Calculated properties

HfTiVN<sub>3</sub> (P3m1), -1.6% biaxial strain in the (0001) plane
functional: HSE
calculated band gap: 0.00 eV

Sr<sub>2</sub>ZrTiO<sub>6</sub> (C2/m)
functional: PBE0
calculated band gap: 4.93 eV